Simulation summary

Compound & Symmetry & Theory & Remark & Highest phonon wavenumber at q = 0 (without LO–TO splitting) [1/cm] \\
\hline
AlGeSiTi$_2$ & Imm2 & HSE06 & without LO-TO splitting & 466 \\